Calculations on Ta2Co (101) (space group I4/mcm) (9.7 Å thick film) with revPBE (remark: doubtful: it includes the strain energy of another functional's geometry) yield a specific surface energy of 2.91 J/m2. Calculations on the (001) surface of CoCu (space group P2/m) (6.1 Å film) with MEAM (force field) yield a specific surface energy of 1.41 J/m2. With DFT-r2SCAN, we obtain for Cd3Se2Te (10-10) (space group P6_3mc) (11.4 Å thick film) a specific surface energy of 0.26 J/m2. With DFT-PBE, we obtain for the (100) surface of HfTiO4 (space group I-4m2) (3.9 Å film) a specific surface energy of 0.61 J/m2. With PET-OMat-S (machine-learned potential), we obtain for the (100) surface of Sc3AlN4 (space group I4/mmm) (11.0 Å film) a specific surface energy of 1.05 J/m2. With DFT-PBEsol, we obtain for the (110) facet of beta-brass (CuZn) (12.5 Å thick film) (remark: doubtful: it includes the strain energy of another functional's geometry) a specific surface energy of 1.44 J/m2. Calculations on alpha-zirconium monosilicide (010) (space group Pnma) (9.4 Å thick film) with PW91 (remark: doubtful: it includes the strain energy of another functional's geometry) yield a specific surface energy of 1.77 J/m2. Calculations on cotunnite-type barium hydride (100) (16.6 Å thick film) with SCAN (remark: doubtful: it includes the strain energy of another functional's geometry) yield a specific surface energy of 0.44 J/m2. With revTPSS, we obtain for PbGeSSe (100) (space group Pmn2_1) (6.1 Å thick film) (remark: doubtful: it includes the strain energy of another functional's geometry) a specific surface energy of 0.40 J/m2. With PET-OMat-S (machine-learned potential), we obtain for InBAsBi (11-20) (space group R3m) (4.1 Å thick film) a specific surface energy of 0.33 J/m2. Calculations on h-magnesium oxide (0001) (space group P6_3/mmc) (8.5 Å thick film) with DFT-PBEsol (remark: doubtful: it includes the strain energy of another functional's geometry) yield a specific surface energy of 0.92 J/m2. Experimentally, MgO (phase not stated) has a surface energy of 1.2 J/m² (single crystal, effective cleavage initiation energy, approximate mean, precracked and tested at 77 K, double-cantilever beam cleavage). With DFT-PBEsol, we obtain for BaTiNi2Sb2 (11-20) (space group R3m) (8.5 Å thick film) a specific surface energy of 1.10 J/m2.